DFT results

melt-quenched amorphous TaGaOx (Ta:Ga = 94:6); r2SCAN+rVV10 (remark: a learned potential made the glass); Cahill-Pohl lower limit to the thermal conductivity at 300 K: 0.73 W m⁻¹ K⁻¹; high-T Cahill-Watson-Pohl minimum thermal conductivity: 0.78 W m⁻¹ K⁻¹; P-wave velocity VP: 3.91 km s⁻¹; shear wave speed: 2.18 km s⁻¹
amorphous Hf57Ti23Mg20 oxide; r2SCAN+rVV10 (remark: a learned potential made the glass); Cahill-Pohl lower limit to the thermal conductivity at 300 K: 0.98 W m⁻¹ K⁻¹; high-T Cahill-Watson-Pohl minimum thermal conductivity: 1.1 W m⁻¹ K⁻¹; P-wave velocity VP: 5.08 km s⁻¹; shear wave speed: 2.66 km s⁻¹